formula, case, functional, remark, nuclear quadrupole coupling constant C_Q of ¹⁷O [MHz]
low-density a-InGaZnO4 (ρ = 5.53 g/cm³), "O atom (bonded to 2 Ga and 1 Zn at 1.82 to 1.94 Å), melt-quench model no. 1, without defects", LAK on r2SCAN geometries, such values missed their lab check; a learned potential made the glass, 4.37